Crystal, Symmetry, Method, Remark, "E_mix (ref. PtAl and CoAl, both P213) [meV per atom]"
CoPtAl2, P21, TM, doubtful: it includes the strain energy of another functional's geometry, 7.879